{"formula": "RbBaHgBi", "sg": "F-43m", "case": "neutral Hg-on-Ba antisite, 32-atom cell, from the pure elements", "xc": "PBEsol", "formation energy [eV]": 2.3}
{"formula": "tetragonal TiV₂Cr", "sg": "No. 123", "case": "neutral vanadium-on-Cr antisite defect, 32-atom supercell, elemental reference states", "xc": "PET-OMat-S (machine-learned potential)", "formation energy [eV]": 0.2}
{"formula": "tetragonal KMgBi", "sg": "No. 129", "case": "neutral vacancy on the Mg sublattice (V_Mg), 24-atom supercell, elemental reference states", "xc": "MACE-MPA-0 (machine-learned potential)", "formation energy [eV]": 1.7}
{"formula": "orthorhombic YNi₄Al", "sg": "No. 65", "case": "neutral Al-on-Y antisite defect (Al_Y), 36-atom supercell, elemental reference states", "xc": "r2SCAN", "formation energy [eV]": 1.8}
{"formula": "tetragonal YGa₆Al", "sg": "No. 123", "case": "neutral vacancy on the Al sublattice (V_Al), 64-atom supercell, elemental reference states", "xc": "HSE06", "remark": "doubtful: it includes the strain energy of another functional's geometry", "formation energy [eV]": 0.2}
{"formula": "orthorhombic AuCu₁₄Zn", "sg": "No. 38", "case": "neutral N interstitial (Nᵢ), 48-atom supercell, elemental reference states", "xc": "HSE06", "remark": "doubtful: it includes the strain energy of another functional's geometry", "formation energy [eV]": 2.3}
{"formula": "monoclinic Cs₄Sb₂O₅", "sg": "No. 8", "case": "neutral vacancy on the Cs sublattice (V_Cs) (site 4 of 4), 44-atom supercell, elemental reference states", "xc": "TM", "remark": "doubtful: it includes the strain energy of another functional's geometry", "formation energy [eV]": 3.7}
{"formula": "orthorhombic HfV₆Ga₆", "sg": "No. 71", "case": "neutral vacancy on the vanadium sublattice (v_V) (site 1 of 2), 26-atom supercell, elemental reference states", "xc": "r2SCAN+D3(BJ)-ATM", "formation energy [eV]": 2.3}
{"formula": "triclinic TiNb₂As", "sg": "No. 1", "case": "neutral vacancy on the Nb sublattice (V_Nb) (14-fold site), 32-atom supercell, elemental reference states", "xc": "HSE06", "remark": "doubtful: it includes the strain energy of another functional's geometry", "formation energy [eV]": 3.5}
{"formula": "NbMnCoGa", "sg": "F-43m", "case": "neutral Co vacancy, 32-atom cell, from the pure elements", "xc": "r2SCAN", "formation energy [eV]": 2.1}
{"formula": "orthorhombic Ga₈P₆AsSb", "sg": "No. 38", "case": "neutral vacancy on the Ga sublattice (V_Ga) (next to 1 As, 2 P and 1 Sb), 32-atom supercell, elemental reference states", "xc": "HSE06", "remark": "doubtful: it includes the strain energy of another functional's geometry", "formation energy [eV]": 3.4}
{"formula": "trigonal Ti₂V₅W₅", "sg": "No. 156", "case": "neutral W-on-Ti antisite defect (W_Ti) (14-fold site), 36-atom supercell, elemental reference states", "xc": "r2SCAN", "formation energy [eV]": -0.3}
{"formula": "tetragonal GaAl₂N₃", "sg": "No. 129", "case": "neutral Al-on-Ga antisite defect (Al_Ga), 48-atom supercell, elemental reference states", "xc": "PBEsol", "formation energy [eV]": -2.4}
{"formula": "tetragonal AgGaSe₂ (silver gallium selenide)", "sg": "No. 115", "case": "neutral Ag-on-Se antisite defect (Ag_Se), 32-atom supercell, elemental reference states", "xc": "PET-OMat-S (machine-learned potential)", "formation energy [eV]": 2.3}
{"formula": "Ag₂RuBr₆", "case": "neutral vacancy on the Ru sublattice (V_Ru) in a sheet, 36-atom supercell, elemental reference states", "xc": "r2SCAN", "remark": "doubtful", "formation energy [eV]": 2.6}
{"formula": "orthorhombic ordered Si₀.₅Ge₀.₅", "sg": "No. 59", "case": "neutral Si-on-Ge antisite defect (Si_Ge), Ge-rich limit, 32-atom supercell", "xc": "PBEsol", "formation energy [eV]": -0.1}
{"formula": "orthorhombic CsAgSe₄", "sg": "No. 19", "case": "neutral vacancy on the Ag sublattice (V_Ag), 24-atom supercell, elemental reference states", "xc": "HSE06", "remark": "doubtful: it includes the strain energy of another functional's geometry", "formation energy [eV]": 1.4}
{"formula": "tetragonal Cu₂ZnAlTe₄", "sg": "No. 121", "case": "neutral vacancy on the Al sublattice (V_Al), 32-atom supercell, elemental reference states", "xc": "HSE06", "remark": "doubtful: it includes the strain energy of another functional's geometry", "formation energy [eV]": 3.7}
{"formula": "tetragonal YNi₂GeP", "sg": "No. 107", "case": "neutral Y-on-Ni antisite defect (Y_Ni), 25-atom supercell, elemental reference states", "xc": "r2SCAN", "formation energy [eV]": 2.7}
{"formula": "trigonal Hf₄PtSe₆Te₄", "sg": "No. 156", "case": "neutral vacancy on the Hf sublattice (V_Hf) (site 4 of 4), 45-atom supercell, elemental reference states", "xc": "r2SCAN+D3(BJ)", "remark": "doubtful", "formation energy [eV]": 5.0}
{"formula": "monoclinic CaPd₆Cu₆", "sg": "No. 12", "case": "neutral vacancy on the Pd sublattice (V_Pd) (site 1 of 3), 26-atom supercell, elemental reference states", "xc": "PBEsol", "formation energy [eV]": 1.5}
{"formula": "sudovikovite (platinum diselenide)", "case": "neutral native Pt interstitial (Ptᵢ), Se-rich limit, 27-atom supercell", "xc": "optB86b-vdW", "remark": "doubtful: it includes the strain energy of another functional's geometry", "formation energy [eV]": 2.9}
{"formula": "orthorhombic AlSi₂O₆", "sg": "No. 21", "case": "neutral H interstitial (Hᵢ), 36-atom supercell, elemental reference states", "xc": "PBEsol", "formation energy [eV]": -1.6}
{"formula": "rhombohedral Ge₂Bi₂STe₄", "sg": "No. 160", "case": "neutral vacancy on the Te sublattice (V_Te) (next to 3 Bi), 36-atom supercell, elemental reference states", "xc": "mBEEF", "remark": "doubtful: it includes the strain energy of another functional's geometry", "formation energy [eV]": 1.2}
{"formula": "trigonal AuAgIn", "sg": "No. 156", "case": "neutral vacancy on the Au sublattice (V_Au) (site 2 of 4), 48-atom supercell, elemental reference states", "xc": "r2SCAN+SOC", "remark": "doubtful: it includes the strain energy of another functional's geometry", "formation energy [eV]": 0.5}
{"formula": "monoclinic Y₂MnNiO₆", "sg": "No. 12", "case": "neutral vacancy on the Y sublattice (V_Y), 40-atom supercell, elemental reference states", "xc": "PBEsol", "formation energy [eV]": 9.0}
{"formula": "WC-type ZrSe", "sg": "No. 187", "case": "neutral O interstitial (Oᵢ), Se-rich limit, 54-atom supercell", "xc": "BEEF-vdW", "remark": "doubtful: it includes the strain energy of another functional's geometry", "formation energy [eV]": -3.7}
{"formula": "trigonal Y₂H₂BrI₃", "sg": "No. 156", "case": "neutral vacancy on the H sublattice (V_H) (site 1 of 2), 32-atom supercell, elemental reference states", "xc": "r2SCAN+D3(BJ)", "formation energy [eV]": 1.1}
{"formula": "monoclinic Ga₇P₃As₃Sb", "sg": "No. 8", "case": "neutral Sb-on-As antisite defect (Sb_As) (site 3 of 3), 42-atom supercell, elemental reference states", "xc": "PET-OMat-S+D3(BJ) (machine-learned potential)", "formation energy [eV]": 0.7}
{"formula": "rhombohedral SnGe₂Si₃N₈", "sg": "No. 160", "case": "neutral vacancy on the N sublattice (V_N) (next to 3 Si and 1 Sn), 28-atom supercell, elemental reference states", "xc": "mBEEF", "remark": "doubtful: it includes the strain energy of another functional's geometry", "formation energy [eV]": 3.1}
{"formula": "tetragonal CePdSb₂", "sg": "No. 129", "case": "neutral vacancy on the Pd sublattice (V_Pd), 32-atom supercell, elemental reference states", "xc": "r2SCAN", "formation energy [eV]": 0.9}
{"formula": "Ta3Mo", "sg": "P4/nmm", "case": "neutral Mo vacancy, 32-atom cell, Ta-rich", "xc": "r2SCAN", "formation energy [eV]": 2.7}